Computed values

With DFT-r2SCAN, we obtain for Sc4PdPt2Ag (R-3m) a spectral reflectance R(λ) at 450 nm of 21 %, a spectral reflectance R(λ) at 550 nm of 40 %, a spectral reflectance R(λ) at 633 nm of 52 % and a spectral reflectance R(λ) at 650 nm of 54 %.
With DFT-r2SCAN, we obtain for Ta2RuPdSn2 (I-42d) a distance between the nearest tantalum and ruthenium atoms of 2.64 Å and a distance between the nearest palladium and tin atoms of 2.67 Å.
With DFT-r2SCAN, we obtain for VPd9Sb2 (P4/mmm) a density of states at the Fermi level of 0.63 per eV per atom.
Calculations on Mg4AuGe (P4/mmm) with DFT-r2SCAN yield an absorption cross section per unit volume of a small sphere in water from 400 to 700 nm of 21 μm²/μm³ and an absorption cross section per unit volume of a small sphere in water from 700 to 1350 nm of 6.5 μm²/μm³.
With r2SCAN+rVV10, we obtain for Li2CeCl6 (P-31c) an average partial charge on lithium by Bader partitioning of 0.91 e, an average partial charge on cerium by Bader partitioning of 2.21 e and an average partial charge on chlorine by Bader partitioning of -0.67 e.
Calculations on K4Ta2O7 (C2/m) with DFT-r2SCAN yield a formation enthalpy of -2.55 eV per atom.
Calculations on IrSbXeF12 (Cc) with r2SCAN+rVV10 shifted to the HSE06 gap yield a n(589 nm) nearly ⊥ bc of 1.60, a principal refractive index at 589 nm (axis inclined 7° to c) of 1.68 and an index of refraction along b at a wavelength of 589 nm of 1.77.
With DFT-r2SCAN, we obtain for Rb2CaHgF6 (Fm-3m) a formation enthalpy of -2.94 eV per atom.
With DFT-r2SCAN, we obtain for RbCaAsO4 (Cmcm) a distance to the convex hull of 26 meV/atom, a crystal binding energy relative to isolated atoms of 4.66 eV per atom and a volumetric mass density of 3.98 g cm⁻³.
With DFT-r2SCAN, we obtain for Pd3Te2Se6 (R-3) an imaginary dielectric function ε2 (interband only) at 3 eV of 11 and an imaginary dielectric function ε2 (interband only) at 5 eV of 5.1.
Calculations on La2MgRuC (P4/mmm) with DFT-r2SCAN yield a hyperbolic bandwidth of 0.00 eV and an average interband contribution to Im(ε) in the 800–2500 nm range of 30.
Calculations on YbRhB4 (Pbam) with DFT-r2SCAN yield an absorption cross section per unit volume of a small sphere in water from 400 to 700 nm of 14 μm²/μm³ and an absorption cross section per unit volume of a small sphere in water from 700 to 1350 nm of 6.3 μm²/μm³.